First-principles data

crystal & space group & method & result & observed \\
\hline
Cs$_{2}$S$_{6}$O$_{19}$ & P$\bar{1}$, #2 & r2SCAN+rVV10 & shear modulus 7 GPa; Young's modulus 18 GPa & - \\
lithium orthoantimonate & P2/c, #13 & r2SCAN meta-GGA & bulk modulus 97 GPa & - \\
CuAl2TaN4 & P-3m1 & r2SCAN meta-GGA & computed band gap 0.14 eV & - \\
titanium(IV) oxide & C2/m, #12 & r2SCAN meta-GGA & shear modulus 44 GPa; Young's modulus 115 GPa & TiO2 (rutile, P42/mnm): shear modulus = 115 GPa (isotropic average); TiO2 (tetragonal): Young's modulus = 283 GPa \\